With PBEsol, we obtain for AgSbF6 (Fm-3m) a bulk modulus of 33 GPa.
Experiment gives YSe (Fm-3m) a bulk modulus of 82 GPa. With PET-OMat-S (machine-learned potential), we obtain for rock-salt YSe a bulk modulus of 75 GPa.
Calculations on Zn7S5SeTe (R3m) with Stillinger-Weber (force field) yield a bulk modulus of 100 GPa.
With PBEsol, we obtain for W2PtCo2Si4 (P3m1) a bulk modulus of 214 GPa.